Computed values

According to DFT (r2SCAN), a neutral aluminum vacancy (site 3 of 3) in Zr2CoAl8 (space group P4/mmm, no. 123) (33-atom cell) has an average nearest-neighbor outward relaxation at the defect site of -0.038 angstrom and a largest atomic shift in the host crystal of 0.375 angstrom.
According to r2SCAN+D3(BJ), a neutral molybdenum vacancy (site 2 of 4) in Mo4S7Te (space group Cm, no. 8) (24-atom cell) has an average nearest-neighbor outward relaxation at the defect site of 0.044 angstrom and a largest atomic shift in the host crystal of 0.737 angstrom.
According to DFT (r2SCAN), a neutral In vacancy (6-fold site) in In3Sn3Se8 (space group R-3m) (28-atom cell) has an average nearest-neighbor outward relaxation at the defect site of -0.041 angstrom and a largest atomic shift in the host crystal of 0.470 angstrom.
At the DFT (r2SCAN) level, a neutral rhodium-on-titanium antisite in TiRh5As (space group P4/mmm, no. 123) (28-atom cell) shows an average nearest-neighbor outward relaxation at the defect site of -0.015 angstrom and a largest atomic shift in the host crystal of 0.026 angstrom.
At the DFT (r2SCAN) level, a neutral Si-on-Ge antisite (site 3 of 4) in Ge4Si (space group C2/m) (30-atom cell) shows an average nearest-neighbor outward relaxation at the defect site of -0.041 angstrom and a largest atomic shift in the host crystal of 0.042 angstrom.
At the DFT-PBEsol level, a neutral O vacancy (next to 1 Fe and 2 Ir) in FeIrO4 (space group I41md) (24-atom cell) shows an average nearest-neighbor outward relaxation at the defect site of -0.104 angstrom and a largest atomic shift in the host crystal of 0.218 angstrom.
At the DFT (r2SCAN) level, a neutral scandium vacancy in ScTiIrNi (space group F-43m, no. 216) (32-atom cell) (remark: doubtful: the cell may not be fully relaxed) shows an average nearest-neighbor outward relaxation at the defect site of -0.236 angstrom and a largest atomic shift in the host crystal of 0.473 angstrom.
According to DFT (r2SCAN), a neutral platinum-on-arsenic antisite (6-fold site) in BaPt2As2 (space group I4/mmm, no. 139) (30-atom cell) has an average nearest-neighbor outward relaxation at the defect site of 0.048 angstrom and a largest atomic shift in the host crystal of 0.294 angstrom.
At the DFT (r2SCAN) level, a neutral copper-on-magnesium antisite in KMgCuS2 (space group P2/c, no. 13) (40-atom cell) shows an average nearest-neighbor outward relaxation at the defect site of -0.104 angstrom and a largest atomic shift in the host crystal of 0.273 angstrom.
At the DFT (r2SCAN) level, a neutral Ga vacancy (site 1 of 2) in InGa3N4 (space group Pmm2) (32-atom cell) shows an average nearest-neighbor outward relaxation at the defect site of 0.249 angstrom and a largest atomic shift in the host crystal of 0.303 angstrom.
According to DFT (r2SCAN), a neutral aluminum-on-arsenic antisite (next to 2 Al and 2 In) in InAl4P2As3 (space group I-4m2, no. 119) (30-atom cell) has an average nearest-neighbor outward relaxation at the defect site of 0.050 angstrom and a largest atomic shift in the host crystal of 0.237 angstrom.
According to DFT (r2SCAN), a neutral niobium-on-cobalt antisite in Nb3Co (space group Pm-3n, no. 223) (32-atom cell) has an average nearest-neighbor outward relaxation at the defect site of 0.045 angstrom and a largest atomic shift in the host crystal of 0.045 angstrom.
At the r2SCAN+rVV10 level, a neutral Br vacancy (site 1 of 2) in InTaOBr4 (space group P1) (28-atom cell) shows an average nearest-neighbor outward relaxation at the defect site of 0.406 angstrom and a largest atomic shift in the host crystal of 0.411 angstrom.
At the DFT-PBEsol level, a neutral manganese-on-nickel antisite (next to 4 Fe, 4 Mn, 2 Ni and 2 Pd) in Mn2Fe4PdNi5 (space group P2/m, no. 10) (24-atom cell) (remark: doubtful) shows an average nearest-neighbor outward relaxation at the defect site of 0.001 angstrom and a largest atomic shift in the host crystal of 0.022 angstrom.
According to DFT (r2SCAN), a neutral platinum vacancy in Sr6RhPt (space group P-31c, no. 163) (32-atom cell) has an average nearest-neighbor outward relaxation at the defect site of 0.089 angstrom and a largest atomic shift in the host crystal of 0.089 angstrom.
According to DFT (r2SCAN), a neutral Ba vacancy in Li3Ba2NbN4 (space group C2/c) (60-atom cell) has an average nearest-neighbor outward relaxation at the defect site of -0.055 angstrom and a largest atomic shift in the host crystal of 0.774 angstrom.